GGA-PBE gives Si2TaTi(100) surface [Cmmm] (thickness t = 10.5 Å) (remark: doubtful: it includes the strain energy of another functional's geometry) a surface energy γ of 1.83 J m⁻².
r2SCAN+D3(BJ) gives InP3Sb2(11-20) surface [P-6m2] (thickness t = 4.6 Å) (remark: doubtful: it includes the strain energy of another functional's geometry) a surface energy γ of 0.46 J m⁻².
rSCAN predicts that GeSb2Se2SnTe3(010) surface [Cm] (thickness t = 5.9 Å) (remark: doubtful: it includes the strain energy of another functional's geometry) has a surface energy γ of 0.08 J m⁻².
WC predicts that the (111) surface of Ni [Fm-3m] (6.0 Å film) (remark: doubtful: it includes the strain energy of another functional's geometry) has a surface energy γ of 2.29 J m⁻². As measured, Ni (Fm-3m) has a mean surface energy of 2.28 J/m² (crystal-vapor).
GGA-PBEsol predicts that D019 Ni3Sn(0001) surface (thickness t = 6.3 Å) has a surface energy γ of 1.69 J m⁻².
PET-OMAD-S (machine-learned potential) predicts that the (11-20) surface of CdSnAs2 [R-3m] (4.0 Å film) has a surface energy γ of 0.39 J m⁻².
GGA-PBE predicts that eta-AuSn4(001) surface [Ccce] (thickness t = 6.5 Å) (remark: doubtful: it includes the strain energy of another functional's geometry) has a surface energy γ of 0.44 J m⁻².
GGA-PBE gives HfNTi(100) surface [Cmmm] (thickness t = 10.4 Å) (remark: doubtful: it includes the strain energy of another functional's geometry) a surface energy γ of 2.07 J m⁻².
LDA predicts that HfN3Zr2(001) surface [I4/mmm] (thickness t = 20.6 Å) (remark: doubtful: it includes the strain energy of another functional's geometry) has a surface energy γ of 1.97 J m⁻².
GGA-PBE gives AlAs3Ga2(100) surface [Imm2] (thickness t = 8.0 Å) (remark: doubtful: it includes the strain energy of another functional's geometry) a surface energy γ of 0.60 J m⁻².
r2SCAN+rVV10 predicts that the (001) surface of MoAlB MAB phase [Cmcm] (7.7 Å film) (remark: doubtful: it includes the strain energy of another functional's geometry) has a surface energy γ of 3.22 J m⁻².
GGA-PBE gives the (11-20) surface of hcp Hf [P63/mmc] (9.6 Å film) a surface energy γ of 1.84 J m⁻².
r2SCAN+SOC predicts that Nb(001) surface [Im-3m] (thickness t = 4.9 Å) has a surface energy γ of 2.34 J m⁻². When Nb (Im-3m) is measured, the mean surface energy is 2.1 J/m² (high temperature, printed temperature unit doubtful).
GGA-PBE predicts that ordered Sn0.5Ge0.5O2(010) surface [P2_1/c] (thickness t = 9.8 Å) (remark: doubtful: it includes the strain energy of another functional's geometry) has a surface energy γ of 1.11 J m⁻².
PET-MAD-S 1.6 (machine-learned potential) gives the (010) surface of AlGa3N4 [Cm] (8.0 Å film) a surface energy γ of 2.06 J m⁻².
PET-OMat-S (machine-learned potential) predicts that B2CoNi3(110) surface [Fmm2] (thickness t = 7.3 Å) has a surface energy γ of 2.36 J m⁻².
revPBE predicts that the (110) surface of B2 RuAl [Pm-3m] (12.6 Å film) (remark: doubtful: it includes the strain energy of another functional's geometry) has a surface energy γ of 2.10 J m⁻².
PET-MAD-S 1.6 (machine-learned potential) predicts that the (010) surface of AuCuSn8 [C222] (5.9 Å film) has a surface energy γ of 0.30 J m⁻².
GGA-PBE gives the (001) surface of W2MoSi6 [Immm] (9.7 Å film) a surface energy γ of 2.69 J m⁻².
GGA-PBE predicts that the (100) surface of In4GaP2As3 [Imm2] (6.4 Å film) has a surface energy γ of 0.55 J m⁻².
SevenNet-0 (machine-learned potential) predicts that B20 AlPt(001) surface (thickness t = 4.9 Å) has a surface energy γ of 1.17 J m⁻².
r²SCAN gives β-GaN(110) surface (thickness t = 14.6 Å) a surface energy γ of 2.02 J m⁻².
GGA-PBE gives PbSb2O6-type CaO6Sb2(11-20) surface [P-31m] (thickness t = 10.5 Å) (remark: doubtful: it includes the strain energy of another functional's geometry) a surface energy γ of 1.25 J m⁻².
GGA-PBEsol predicts that InSn(010) surface [C2/m] (thickness t = 5.1 Å) has a surface energy γ of 0.48 J m⁻².